AgCuMgSiS4 (space group I-4) was studied in HSE06 hybrid DFT, where its formation energy equals -0.8 eV/atom.

Within r2SCAN+rVV10, Li1 P3 (space group Cmcm, orthorhombic) is found to have a formation energy of -0.3 eV/atom.

Be2 Ca1 Cd1 F8 (space group I-4, tetragonal) was studied in r2SCAN meta-GGA, where its formation energy equals -3.5 eV/atom.

Al1 La1 O6 Sr1 Ti1 (space group R3, rhombohedral) was studied in r2SCAN+U, where its formation energy equals -3.6 eV/atom.

CsRbPdGe2 (space group P-1) was studied in DFT (PBEsol), where its formation energy equals -0.2 eV/atom.

Cs2 Ge5 Ni3 (space group R-3m, rhombohedral) was studied in r2SCAN+rVV10, where its formation energy equals -0.1 eV/atom.

Within r2SCAN meta-GGA, Ru2PtAl4 (space group I4/mmm) is found to have a formation energy of -0.9 eV/atom.

Within r2SCAN+D4, Bi2 Cu3 Pt2 Sb4 (space group P-3m1, trigonal) is found to have a formation energy of -0.2 eV/atom.

N4 Sc4 Zr1 (space group C2/m, monoclinic) was studied in r2SCAN meta-GGA, where its formation energy equals -1.9 eV/atom.

Ag (space group C2/m, monoclinic) (spin polarization neglected) was studied in r2SCAN+rVV10, where its formation energy equals 0.1 eV/atom.

Within r2SCANh, O48 Pb16 Pd1 Ti12 Zr3 (space group P4mm, tetragonal) is found to have a formation energy of -2.5 eV/atom.

Fe1 Mg30 O32 Zn1 (space group P4/mmm, tetragonal) was studied in r2SCAN+U, where its formation energy equals -3.0 eV/atom.

Within r2SCAN+rVV10, HgCdP4 (space group P21/c) is found to have a formation energy of -0.1 eV/atom.

Within r2SCAN+rVV10, B7 Ir4 K1 N7 Na1 Pb1 Pt2 Te12 (space group P3, trigonal) is found to have a formation energy of -0.8 eV/atom.

Within r2SCAN meta-GGA, As1 Rh1 Se1 (space group P2_13, cubic) is found to have a formation energy of -0.7 eV/atom.

Ga1 In1 N4 Sn1 Zn1 (space group P-42_1m, tetragonal) was studied in r2SCAN meta-GGA, where its formation energy equals -0.2 eV/atom.